{"formula": "Au5 Ge1 In1", "sg": "P4/mmm, #123", "case": "Sn on the In site (SnIn), sublattice concentration 1/4", "xc": "r²SCAN+SOC", "remark": "doubtful: it includes the strain energy of another functional's geometry", "substitutional energy [eV]": 0.6}
{"formula": "Al3 Ca2 Mg1 Pt4", "sg": "P4̄m2, #115", "case": "In on the Mg site (InMg), sublattice concentration 1/4", "xc": "PET-OMAD-S (machine-learned potential)", "substitutional energy [eV]": 0.4}
{"formula": "Ca1 O4 Ti2", "sg": "Cmcm, #63", "case": "Bi on the Ca site (BiCa), sublattice concentration 1/6", "xc": "r²SCAN+D3(BJ)-ATM", "substitutional energy [eV]": 7.1}
{"formula": "K2 O6 Sn1 Ti1", "sg": "P4mm, #99", "case": "As on the Sn site (AsSn), sublattice concentration 1/4", "xc": "r²SCAN", "remark": "doubtful", "substitutional energy [eV]": -1.5}
{"formula": "4H(b)-TaSe₂", "case": "Cl on the Se site (ClSe) (site 1 of 2), sublattice concentration 1/24", "xc": "r²SCAN", "remark": "doubtful: it includes the strain energy of another functional's geometry", "substitutional energy [eV]": -0.7}
{"formula": "Fe3O4", "sg": "Amm2", "case": "Pb substituting for Fe (site 2 of 2), 1 in 18", "xc": "GGA-PBEsol", "remark": "doubtful: it relaxed to a cell whose proportions differ from the given one's by over 8%", "substitutional energy [eV]": 2.1}
{"formula": "Ba1 La2 Mg1 O5", "sg": "Immm, #71", "case": "Cs on the Ba site (CsBa), sublattice concentration 1/5", "xc": "MS1", "remark": "doubtful: it includes the strain energy of another functional's geometry", "substitutional energy [eV]": 4.1}
{"formula": "Mg5 Pd1 Zn2", "sg": "Fmmm, #69", "case": "Cu on the Pd site (CuPd), sublattice concentration 1/4", "xc": "GGA-PBEsol", "substitutional energy [eV]": 1.4}
{"formula": "Co3 Ge1 Mn2", "sg": "P3̄m1, #164", "case": "Ga on the Ge site (GaGe), sublattice concentration 1/6", "xc": "MACE-MPA-0 (machine-learned potential)", "substitutional energy [eV]": -0.1}
{"formula": "langasite-type Ba₃Ga₃Si₂NbO₁₄", "case": "Ge on the Si site (GeSi), sublattice concentration 1/4", "xc": "GGA-PBEsol", "substitutional energy [eV]": 3.6}
{"formula": "In3N2P", "sg": "Cmc21", "case": "Ga substituting for In (site 3 of 3), 1 in 12", "xc": "GGA-PBEsol", "substitutional energy [eV]": -0.4}
{"formula": "Co1 Cu2 Pt1", "sg": "P4mm, #99", "case": "Al on the Pt site (AlPt), sublattice concentration 1/8", "xc": "PET-OMat-S (machine-learned potential)", "substitutional energy [eV]": -1.2}
{"formula": "Ni2 Pd5", "sg": "I4/mmm, #139", "case": "Li on the Ni site (LiNi), sublattice concentration 1/10", "xc": "PET-OMat-S (machine-learned potential)", "substitutional energy [eV]": -0.5}
{"formula": "SrVCoP2", "sg": "I-4m2", "case": "Mn substituting for Co, 1 in 5", "xc": "GGA-PBEsol", "substitutional energy [eV]": 0.2}
{"formula": "C1 Hf2 Tl1", "sg": "P6₃/mmc, #194", "case": "Ag on the Tl site (AgTl), sublattice concentration 1/8", "xc": "r²SCAN+SOC", "substitutional energy [eV]": 1.0}
{"formula": "Co1 Ni1 Ti1 Zn1", "sg": "F4̄3m, #216", "case": "Pd on the Co site (PdCo), sublattice concentration 1/8", "xc": "r²SCAN", "remark": "doubtful", "substitutional energy [eV]": -2.1}